DFT (r2SCAN) predicts that Sr2CaMn2O7 (space group Cmcm) has a magnetic moment of 0.00 Bohr magnetons per atom.
DFT (r2SCAN) gives BaSr3VO6 (space group R-3c) a magnetic moment of 0.09 Bohr magnetons per atom.
rev-vdW-DF2 gives VMo₃S₇Se (space group P3m1, no. 156) (biaxially strained by -1% in the (0001) plane) a magnetic moment of 0.06 Bohr magnetons per atom.
PBE+D2 predicts that a sheet of MnTiCl6 (+2.4% biaxial strain in its plane) has a magnetic moment of 0.62 Bohr magnetons per atom.
DFT (PBE) gives Pb2ZrRuO6 (space group P4/mmm) a magnetic moment of 0.21 Bohr magnetons per atom.
DFT (PBEsol) predicts that Mn₂LiNaO₄ (space group P2, no. 3) (-3% strain along [001], no Poisson relaxation) has a magnetic moment of 0.00 Bohr magnetons per atom.
hybrid DFT (HSE06) predicts that Eu₃BaO₄ (space group Pm3̄m, no. 221) has a magnetic moment of 2.62 Bohr magnetons per atom.
DFT (LDA) predicts that AlCo₂V (space group Fm3̄m, no. 225) has a magnetic moment of 0.42 Bohr magnetons per atom. Experimentally, it has a saturation moment per atom of 0.487 μB (Heusler).
DFT (PBE) gives Fe2Co4PbSi (space group R-3m) (+1% biaxial strain in the (0001) plane, other dimensions held) a magnetic moment of 1.20 Bohr magnetons per atom.
r²SCAN+rVV10 gives Ti₂NbMoO₈ (space group C2/m, no. 12) (at 8 GPa) a magnetic moment of 0.25 Bohr magnetons per atom.
DFT (PBEsol) predicts that NaFeSn2O6 (space group C2/c) (remark: not the ground state) has a magnetic moment of 0.50 Bohr magnetons per atom.
PBE+U gives VBr2 (space group P-3m1) (on the lattice of VI2) a magnetic moment of 1.00 Bohr magnetons per atom.